Simulation summary

At the r²SCAN level, an O atom (bonded to 1 In and 2 Ga; 2.70 Å from the defect) at an O vacancy holding one H (charge +1; as H on metal; the missing O was bonded to 2 In and 2 Ga; nearest metals Ga at 1.9 Å, Ga at 2.4 Å, In at 2.4 Å, In at 2.8 Å and In at 3.4 Å) in amorphous In-Ga-Zn-O (In:Ga:Zn = 2:3:1) (remark: not checked against measurements; a learned potential made the glass; without the cell's charged background, about 0.2 eV higher per unit of positive charge; with the core hole its sign may differ) shows an initial-state oxygen 1s core-electron binding energy minus its mean value in the film without defects of 0.06 eV and an initial-state O 1s core-level binding energy shift relative to the same atom in the defect-free structure of 0.16 eV.
According to binary-encounter-Bethe (BEB) theory on Hartree-Fock orbitals with an ωB97M-V threshold, gaseous PO(OH) (name: hydroxooxophosphorus) (remark: this method missed its lab check) has a total electron ionization (EI) cross-section maximum of 5.69 Å².
At the PBE0-D3(BJ)/SMD//B3LYP-D4 with 12 explicit outer waters level, the aqueous equilibrium [Sb(C6H6O7)(OH)(H2O)] ⇌ [Sb(C6H4O7)(H2O)2]⁻ + H⁺ (ligand, in any protonation state: citrate) (remark: the same calculation in ωB97M-V/SMD missed its lab check; the method's mean absolute error on like measurements is 2.2 log units) shows a −log₁₀ Ka (T = 25 °C) of 4.1.
At the rev-vdW-DF2 level, an ordered monolayer of the thiol C6H6S (R-SH → RS* + H*, R = phenyl, H* on a surface anion) on bare monoclinic ZrO2(001) (3.73 molecules per nm², 1 per cell) shows an average number of molecule–surface bonds of 2 per molecule and an average S(molecule)–Zr(surface) bond distance of 2.87 Å.
According to transition-state theory on rev-vdW-DF2//r2SCAN+rVV10, the reaction O-Ga(NMe2)2* + H2O → O-Ga(NMe2)(OH)* + HNMe2 (co-reactant's ligand exchange; following O-H* + Ga(NMe2)3 → O-Ga(NMe2)2* + HNMe2; the grafted Ga is bonded to one O and one OH of the surface) on hydroxylated wurtzite ZnO(0001) with 5.6 bridging OH/nm² (1.08 nm² cell) (remark: r2SCAN+rVV10 missed its lab check on barriers; a higher saddle may lie on the way; a lower path may exist; the barrier may be largely the molecule's release from another site; the polar slab has an unscreened field) has a log10 of the gas-surface reaction rate in s⁻¹ per free site at a reactant gas pressure of 1 Torr and 300 °C of 2.4, a log10 of the gas-surface reaction rate in s⁻¹ per free site at a reactant gas pressure of 1 Torr and 400 °C of 2.4, a log10 of the surface reaction rate constant in s⁻¹, starting from the adsorbed state, at 100 °C of -1.1, a log10 of the surface reaction rate constant in s⁻¹, starting from the adsorbed state, at 200 °C of 2.0, a log10 of the surface reaction rate constant in s⁻¹, starting from the adsorbed state, at 300 °C of 4.0 and a log10 of the surface reaction rate constant in s⁻¹, starting from the adsorbed state, at 400 °C of 5.4.
At the r2SCAN with a full core hole level, an O atom (neighbours Ga at 1.84 Å (which has 4 O), Ga at 1.89 Å (5 O), Ga at 2.11 Å (5 O)) in amorphous In-Ga oxide (In:Ga = 1:2) (defect-free, quenched sample 7, 1 eV broadening, energy scale calibrated to ZnO's measured peak) (remark: such values missed their lab check; a learned potential made the glass) shows an O K-edge XANES onset energy at σ = 0.25 Mb of 532.56 eV, a centre of gravity of the oxygen K-edge X-ray absorption spectrum over 528–548 eV of 538.74 eV, an energy position of peak 1 of 3 in the O K-edge X-ray absorption near-edge structure of 534.7 eV, a position of the 2nd of 3 oxygen K-edge absorption peaks of 537.1 eV and a position of the 3rd of 3 oxygen K-edge X-ray absorption peaks of 546.2 eV.
According to r2SCAN+rVV10//rev-vdW-DF2, the reaction MoBr4(g) + 3 SiH4(g) → MoSi2(s) + SiBr4(g) + 6 H2(g) (remark: this method missed its lab check, putting depositions too far uphill) has a ΔEel for the reaction of -3.75 eV, a free energy of reaction, ΔGr, at 200 °C and a partial pressure of 1 bar for each gas of -5.07 eV, a free energy of reaction, ΔGr, at 300 °C and a partial pressure of 1 bar for each gas of -5.31 eV and a free energy of reaction, ΔGr, at 400 °C and a partial pressure of 1 bar for each gas of -5.56 eV.
According to HSE06 ΔSCF on r2SCAN+rVV10 geometries, a surface Hf atom (bonded to 6 F, and to N of the adsorbate; 0.2 Å below the adsorbate-free surface's top heavy atom) beside intact adsorbed HfCp(NMe2)3 on F-terminated m-HfO₂(-111) (18.3 F nm⁻²) (coverage 0.76 per nm²) (remark: its lab check passed, but had no case like this; the surface is metastable, as it has a lower form; its calibration, in a metal, may not carry over; a bond of the surface opens; less sure, as electrons probably drifted into a level that the hole pulls down; less sure for a transition metal in a compound) has a Hf 4f7/2 binding energy (referenced to the vacuum level of the adsorbate-free surface, calibrated to one measured line) of 25.42 eV.
According to RPBE-D3(0) on r2SCAN+rVV10 geometries, a single S atom on a freestanding h-BN monolayer with one B vacancy (where it lands) has a net spin magnetic moment μs of 1 μB.
At the r²SCAN level, an O vacancy with one H inside, in amorphous InYO (cation ratio In:Y = 5:1) (mean over sites) (remark: a learned potential made the glass; not checked against measurements; in r2SCAN it would probably ionise first at some sites) shows a ΔE‡ of the lowest-barrier hop from H on metal to hydroxyl, defect charge +1 of 1.16 eV and an Ea,min of a single metal-to-metal H hop, q = +1 of 1.35 eV.
According to harmonic transition-state theory on rev-vdW-DF2, the reaction Cu(P(CH3)3)(Cp)* → Cu(cyclo[CCHCHCHCH])(P(CH3)3)* + H* on Al-terminated θ-CuAl2(001) precovered with 21.9 Cu per nm² (1.83 nm² cell) (remark: this method missed its lab check on clean surfaces' barriers; the layer has a lower arrangement that the search missed; the surface itself rearranges; the layer is metastable; may be too fast, as any rise to the separated fragments isn't counted) has a log₁₀ of the surface reaction probability per collision from the gas phase at 300 °C of 0.0.
According to B3LYP-D4/C-PCM, the transition structure of aqueous-phase Mo-O bond cleavage in MoO₂(OH)-OMoO₂OH, a cluster representing MoO₃, by OH⁻ (no further explicit waters, etchant at 1 mol/L, hydrolysis; at this point: Mo-O breaks) has a length of the Mo–O bond to the leaving group of 2.858 Å and an absolute value of the imaginary frequency of 66 cm^-1.
At the r2SCAN ΔSCF on r2SCAN+rVV10 geometries level, a C atom (bonded to 3 H and N; one of 8 alike) of intact adsorbed Ti(NMe2)4 on clean W(110) surface (coverage 0.88 per nm²) (remark: not checked against measurements; at best metastable, as a reacted form is lower; the hole is probably overscreened in this small cell; a charge-transfer final state, so the main line may lie higher) shows a core-level C 1s binding-energy shift (relative to C bonded to 3 H and N in gaseous Ti(NMe2)4, a mean over 8 such atoms, after adding the adsorbate-free surface's work function) of 0.26 eV and a final-state (screening) part of the C 1s shift (relative to C bonded to 3 H and N in gaseous Ti(NMe2)4, a mean over 8 such atoms, after adding the adsorbate-free surface's work function) of -1.55 eV.
At the HSE06 on r2SCAN geometries level, an O atom (neighbours Ga at 1.89 Å (which has 4 O), Zn at 1.91 Å (3 O), Zn at 2.08 Å (4 O), Zn at 2.11 Å (4 O); 2.95 Å from the defect) at an O vacancy holding one H (charge +1; as H on metal; the missing O was bonded to 1 Ga and 2 Zn; nearest metals Ga at 1.8 Å, Zn at 1.9 Å, Zn at 2.6 Å, Zn at 3.4 Å and Ga at 3.4 Å) in amorphous Ga-Zn oxide (Ga:Zn = 1:2) (remark: such values missed their lab check; a learned potential made the glass) shows a ¹⁷O QCC (C_Q) of 2.20 MHz and an EFG asymmetry parameter η of 0.84.
According to rev-vdW-DF2, the band of the bend of OH bonded to Hf and Si (one mode per cell) at the reacting site after the step O-HfI3* + H → O-HfI2* + HI (earlier: HfI4 binds at O-H and loses I as HI) on hydroxylated α-cristobalite SiO₂(101) (single silanols, 4.9 OH/nm²) (1.6 nm² cell) (remark: such values missed their lab check in r2SCAN+rVV10; the product may have lower forms) has a harmonic frequency ω of 1100 cm^-1.
At the r2SCAN+rVV10 level, a 6-atom In cluster on bare GaAs(110) (lowest form found, unreacted with the surface) (remark: this method missed its lab check; the flat form isn't level) shows an energy released per atom when isolated adatoms aggregate into the cluster (positive if exothermic) of 0.39 eV, an energy released per atom on forming the adsorbed cluster from free gas-phase atoms (positive if exothermic) of 2.47 eV, a fragmentation energy into adsorbed clusters of 4 and 2 atoms of 1.00 eV and a fragmentation energy into adsorbed clusters of 3 and 3 atoms of 1.01 eV.
According to r2SCAN on HSE06 geometries, Ge on C's site next to O on C's site in C (space group Fd-3m) (charge -1, spin 1/2, about C1 symmetry, nucleus: C with 1 O at 1.31 Å and 3 C at 1.50 to 1.53 Å, 3.03 Å from the atom with the most spin) has an integrated spin magnetization in the atom's Voronoi volume of 0.032 electrons.
According to RPBE, a regular Si-O bond near the interface of SiO2 on relaxed Si0.25Ge0.75(001) (0.4 Å into the Si0.25Ge0.75 from interface 1, total charge 0, reaction: Si-O + H2 → Si-H + H-O) (remark: one path at one site in one model; not checked against measurements) has an EIS − E(site⁰) − E(H₂, gas) of 0.42 eV and an apparent activation energy relative to the separated neutral site and gas-phase H₂ of 2.44 eV.
At the LDA level, polar Pca2₁ ZrO₂ with anion-site N at 3.12% and charge-compensating O vacancies at 1.56% of the O sites ((001) film at -2% biaxial strain, Zr32O61N2 cell, uniform polarization reversal with the polar and spacer layers swapping roles) (remark: the same calculation in r2SCAN+rVV10 missed its lab check; real films switch at far lower fields) shows a theoretical intrinsic coercivity from the steepest slope of the polarization-reversal path, forward of 13.0 MV/cm and an intrinsic coercive field for backward switching, from the steepest slope of the energy path of 8.8 MV/cm.
According to rev-vdW-DF2, atomic O on the Co/Si-terminated CoSi2(110) surface (the most weakly bound atom of an adsorbed layer of 9.9 O atoms/nm² (8 per cell), with the others left on the surface, most stable site) has a magnitude of the largest host-atom displacement from all O in the simulation cell of 0.81 Å and a total host strain energy E_strain from all O atoms in the cell of 4.61 eV.
According to HSE, an yttrium substitutional on tin in rutile SnO₂ (net spin 1 μB at charge 0 and 0 μB at charge -1) (remark: such values missed their lab check) has an accepting-mode phonon energy ħΩ for charge state 0, along the 0/-1 configuration coordinate of 25 meV, a Franck–Condon relaxation energy in charge state -1 after a vertical transition from charge state 0 of 1.29 eV, an electron–phonon coupling strength (Huang–Rhys factor) in charge state -1, from the geometry of charge state 0 of 37, an accepting-mode phonon energy ħΩ for charge state -1, along the 0/-1 configuration coordinate of 30 meV and an emission FWHM at 0 K for electron capture in charge state 0 of 0.53 eV.
According to r²SCAN, gallium-doped Hf₀.₂₅Zr₀.₇₅O₂ in the polar Pca2_1 phase, Ga on 6.25% of cation sites with compensating V_O on 1.56% of O sites (stress-free, one quasi-random Zr23Hf7Ga2O63 cell, single domain, axis 1 the long one and 3 along the polarization as counted from fluorite) (remark: not checked against measurements) has a stress-form piezoelectric constant (e33) of -1.11 C/m2, a stress-form piezoelectric constant (e31) of -1.69 C/m2, a stress-form piezoelectric constant (e32) of -1.74 C/m2, a stress-form piezoelectric constant (e15) of -0.28 C/m2 and a stress-form piezoelectric constant (e24) of 0.96 C/m2.
At the HSE06 on r2SCAN geometries level, an O atom (bonded to 1 Ga and 3 Zn; to 2 Ga and 3 Zn without the defect; 2.38 Å from the defect) at an O vacancy holding one H (charge -1; as H on metal; the missing O was bonded to 2 Ga and 2 Zn; nearest metals Ga at 1.6 Å, Ga at 2.1 Å, Zn at 2.4 Å, Zn at 3.3 Å and Zn at 3.4 Å) in amorphous gallium zinc oxide with an atomic Ga:Zn ratio of 2:1 (remark: such values missed their lab check; a learned potential made the glass; metals trap two of the electrons; includes a lasting rearrangement of the glass) shows a ¹⁷O QCC (C_Q) of -1.65 MHz.
At the r2SCAN+rVV10 level, initially bare anatase TiO2(001), after adsorbing 10.9 HCl per nm² (1.28 nm² cell) (remark: a rebuilt layer, which a real surface needn't reach; the starting surface has a lower form) shows a q_H from Bader charge analysis, averaged over added H with 1 O in the first coordination shell of 0.63 e and a r(H-O), average bond length for added H atoms bonded to 1 O of 0.989 Å.
At the ωB97X-D3(BJ) level, the gas-phase protolysis Ru(CH3)Cp(CO)2 + HBr → RuCpBr(CO)2 + CH4 shows a length of the new ruthenium–bromine bond in the first reaction product of 2.50 Å, a MBO of the newly formed Ru–Br bond in product 1 of 0.89, a Hirshfeld charge q(Ru) in the first product of 0.31 e, a length of the newly formed H–C bond in the second product of 1.10 Å and a Mayer bond order of the new H-C bond in the second product of 1.00.
According to HSE, a sodium substitutional on germanium in ordered GeSe₀.₂₅S₀.₇₅ (space group #2) (an ordered alloy, on the 2i site with 3 S neighbours at a mean 2.44 Å) (remark: not checked against measurements) has a most positive stable charge state of 0.00 e and a lowest value of q among the stable charge states of -1 e.
According to r2SCAN+rVV10, adsorption of SiF₄ on bare hexagonal La₂O₃(0001) (coverage 0.83 per nm², intact) has a surface distortion energy of 0.96 eV, an adsorbate deformation energy of 3.60 eV, an interaction energy (E_int) of the distorted fragments, adsorbate and surface of -6.53 eV, a nonlocal dispersion component of E_ads of -0.29 eV, an adsorption ΔZPE of 0.02 eV and a harmonic wavenumber of the highest-frequency adsorbate mode of 968 cm^-1.
According to HSE06 on r2SCAN geometries, an O atom (bonded to 3 Ga at 1.80 to 2.13 Å) in am-Ga₂O₃ (defect-free, quenched sample 8) (remark: such values missed their lab check; a learned potential made the glass; the sign means little, as η is near 1) has a ¹⁷O QCC (C_Q) of 5.34 MHz.
According to LDA on r2SCAN+rVV10 geometries, (0001)-oriented wurtzite AlN between shorted (110)-oriented tungsten electrodes (8 cation planes thick, bcc W strained to fit the film, abrupt single-domain model, polarized from bottom to top, with one N vacancy in the layer of cation plane 6 from the bottom, one per 42 Å², neutral cell) (remark: not checked against measurements) has a vacancy formation energy E_f (N₂ reference at 0 K, no correction) of 5.58 eV.
At the HSE06 on r2SCAN geometries level, c-Ge (Fd-3m) at a substitutional Be doping level of 6.8×10²⁰ cm⁻³ (atomic fraction 1.56%) (periodic array of neutral dopants, at the undoped r2SCAN lattice, no spin-orbit coupling, conduction band edge taken at L) (remark: not checked against measurements) shows a height of the zone-center valley above the bottom of the conduction band in the pure host of -0.042 eV, a change in Γ-valley energy upon doping, measured from the conduction band edge of 0.057 eV, an undoped-host conduction valley offset from the CBM at 0.81 along Γ→X of 0.322 eV and a doping-induced shift of the conduction band valley at 0.81 of the way from Γ to X relative to the band edge of -0.015 eV.
According to RPBE on rescaled rev-vdW-DF2 geometries, a ferromagnetic Ni(100) slab with one I-for-Ni substitution 1.7 Å below the surface (remark: the same calculation in rev-vdW-DF2 missed its lab check on pure metals; a host atom moved far off its site; metastable, as the impurity lies over 1 eV lower away from the site) has a ΔE_sub for μ(I) = E(HI gas) − ½ E(H₂ gas) and μ(Ni) = E(FM solid Ni) of 2.76 eV and a segregation energy ΔE_seg referenced to a like site 5.2 Å beneath the surface (negative values favour this site) of 0.09 eV.
According to r2SCAN ΔSCF on r2SCAN+rVV10 geometries, a surface Co atom (bonded to 9 Co, and to C of the adsorbate; level with the adsorbate-free surface's top heavy atom; one of 2 alike) beside the adsorbed product of the step ZnEt2 → ZnEt* + Et* on clean Co(0001) surface (coverage 1.19 per nm²) (remark: its lab check passed, but had no case like this; its calibration, in a metal, may not carry over; the product may have lower forms; about the mean of a spin-split line) has a Co 2p3/2 core-level binding energy (CLBE, Fermi-level reference, aligned to one measured peak) of 778.37 eV.